Computed values

According to r2SCAN meta-GGA, K2TlTaTe4 [I-42m] (temperature: 300, carriers: holes, doping: 19) has a holes' deformation potential of 1.0 eV and an electronic permittivity, as AMSET was given it of 6.4.